DFT results

r2SCAN-L run on orthorhombic SrZn₂GaGe (#44) finished: mean density of states in a window of roughly ±0.2 eV centred on EF = 0.207 states/eV per atom
HSE03 run on tetragonal CdHgSe₂ (#123) (remark: doubtful) finished: excess enthalpy over a mechanical mixture of Fm-3m CdSe and Fm-3m HgSe = 2.450 meV/atom
r2SCAN run on tetragonal Ta₃Nb₄ (#139), -1.5% isotropic strain within the (110) plane (remark: without LO-TO splitting) finished: ω_max(Γ) = 211 1/cm
PBEsol run on trigonal Fe₇Al₂ (#164) finished: c13 = 69.34 GPa, c33 = 382.7 GPa, c44 = 64.51 GPa, largest local magnetic moment (spin contribution) = 2.314 μB, νH = 0.299, speed of sound (longitudinal, polycrystalline) = 6.148 km/s
PET-OMat-S (machine-learned potential) run on tetragonal RhCo₃Zn₄ (#123) finished: shear modulus (VRH average) = 55.46 GPa, E_VRH = 148.3 GPa, c11 = 266.6 GPa, c12 = 47.38 GPa, c13 = 140.4 GPa, c33 = 181.0 GPa
r2SCAN run on orthorhombic KCuS (#63) (remark: without LO-TO splitting) finished: ω_max(Γ) = 246 1/cm
PET-OMat-S (machine-learned potential) run on tetragonal NbW₂Pt₃ (#123) finished: lowest ω_opt(Γ) (< 0 if imaginary) = 65.35 1/cm
MACE-MPA-0 (machine-learned potential) run on tetragonal Ir₅Al₄Ge (#123), ε_[110] = +2%, uniaxial finished: average volume per atom = 14 Å^3/atom
rigid-ion Morse (force field) run on tetragonal Mg₂ZnO₃ (#139), ε_[001] = +1.6%, uniaxial finished: E_strained − E_unstrained = 1.690 meV/atom, σ (uniaxial, tension positive) = 3.494 GPa
r2SCAN run on monoclinic Mg₂ZnCdSe₄ (#8), +1% isotropic strain within the (010) plane (remark: without LO-TO splitting) finished: ω_max(Γ) = 293 1/cm
HISS run on trigonal LaScNi₂Sn₂ (#164) finished: theoretical band gap = 0.0 eV
r2SCAN run on monoclinic Na₂CN₂ (#12) finished: heat of formation = -0.6 eV/atom
PBEsol run on tetragonal Y₂LiSi₂ (#127) finished: electron-phonon resistivity at 300 K = 48 μΩ cm
r2SCAN run on Ca2Zn2SeS3 (C2) finished: lowest ω_opt(Γ) (< 0 if imaginary) = 75.31 1/cm, average electronic part of the relative permittivity = 5.133, static refractive index n(0) averaged over directions = 2.265
AM05 run on VPtO4 (I41md) (remark: not the ground state) finished: largest local magnetic moment (spin contribution) = 0.871 μB
evGW0@r2SCAN run on cubic MgCuP (#216) finished: theoretical band gap = 1.2 eV